trigonal Li2ThSb2 (lithium thorium antimonide) [P-3m1] was studied in HSE06, where its theoretical band gap Eg equals 0.81 eV. Within HSE06, rhombohedral Cr(OH)3 [R-3] is found to have a theoretical band gap Eg of 4.40 eV. In experiments on Cr(OH)3 (phase not stated), the optical gap is 2.45 eV (passive film on Cr, low potentials, composition inferred, photocurrent spectroscopy). triclinic Cs4ZnGe2O7 [P-1] was studied in HSE06, where its theoretical band gap Eg equals 4.02 eV. Within HSE06, trigonal KLiPdF6 (potassium lithium palladium fluoride) [P312] is found to have a theoretical band gap Eg of 4.62 eV. rhombohedral Ag7BiSe6 (silver bismuth selenide) [R3] was studied in HSE06, where its theoretical band gap Eg equals 0.00 eV. monoclinic Al2TiCl8 (aluminum titanium chloride) [P2_1/c] was studied in HSE06, where its theoretical band gap Eg equals 3.17 eV. Within r2SCAN, Y5Rh2Ge [I4/mcm] is found to have a theoretical band gap Eg of 0.00 eV. Within HSE06, monoclinic K2NdTbSe4 (potassium neodymium terbium selenide) [P2/m] (remark: 4f levels left out) is found to have a theoretical band gap Eg of 2.63 eV. tetragonal Ba4Ru3O10 (barium ruthenium oxide) [I4/mmm] was studied in r2SCAN, where its theoretical band gap Eg equals 0.00 eV. Within HSE06, monoclinic C8H7Br2NO [P2_1/c] is found to have a theoretical band gap Eg of 2.94 eV. orthorhombic Rb2P3 (rubidium phosphide) [Fddd] was studied in HSE06, where its theoretical band gap Eg equals 1.73 eV. Within r2SCAN, orthorhombic BiMgF5 (bismuth magnesium fluoride) [Immm] is found to have a theoretical band gap Eg of 3.92 eV. Within HSE06, cubic YNi7O12 (yttrium nickel oxide) [Im-3] is found to have a theoretical band gap Eg of 0.00 eV. Ca2SiS4 [P21] was studied in HSE06, where its theoretical band gap Eg equals 3.95 eV. Within HSE06, Rb2AgSnBr5 [Cmc21] is found to have a theoretical band gap Eg of 3.05 eV. triclinic C8H11Cl2N3O4 [P-1] was studied in HSE06, where its theoretical band gap Eg equals 4.79 eV. monoclinic C6H14N8NiO2 [P2_1/c] was studied in HSE06, where its theoretical band gap Eg equals 2.88 eV. cubic RbNa4Ag3F12 (rubidium sodium silver fluoride) [Im-3] was studied in HSE06, where its theoretical band gap Eg equals 0.00 eV. Within HSE06, tetragonal Ni6AlAs (nickel aluminum arsenide) [P4/mmm] is found to have a theoretical band gap Eg of 0.00 eV. trigonal Co-Ni-Cu compound CoNiCu [P3m1] was studied in HSE06, where its theoretical band gap Eg equals 0.00 eV. PdZrF6 [P-31c] was studied in HSE06, where its theoretical band gap Eg equals 4.36 eV. Within r2SCAN, Mg13Ga3 [Amm2] is found to have a theoretical band gap Eg of 0.00 eV. Within HSE06, Li2EuSiO4 [I-42m] is found to have a theoretical band gap Eg of 3.09 eV. cubic AuZnSb (gold zinc antimonide) [F-43m] was studied in r2SCAN, where its theoretical band gap Eg equals 0.00 eV. monoclinic Ce4N2Se3 [C2/c] was studied in r2SCAN, where its theoretical band gap Eg equals 0.00 eV. orthorhombic La2MgZnTe5 (lanthanum magnesium zinc telluride) [Cmc2_1] was studied in HSE06, where its theoretical band gap Eg equals 1.37 eV. Within HSE06, cubic Cu6IrO8Br [Fm-3m] is found to have a theoretical band gap Eg of 2.46 eV. tetragonal RbTlCaBr4 (rubidium thallium calcium bromide) [I4mm] was studied in HSE06, where its theoretical band gap Eg equals 5.07 eV. Within r2SCAN, trigonal Y-Cu-Ga compound Y2Cu6Ga [P-3m1] is found to have a theoretical band gap Eg of 0.00 eV. Within r2SCAN, monoclinic Mg-Au-Al compound MgAu4Al [C2/m] is found to have a theoretical band gap Eg of 0.00 eV. monoclinic Mg-Ga-Al compound Mg3Ga4Al2 [C2/m] was studied in r2SCAN, where its theoretical band gap Eg equals 0.00 eV. rhombohedral CaAuSb (calcium gold antimonide) [R3m] was studied in HSE06, where its theoretical band gap Eg equals 0.00 eV.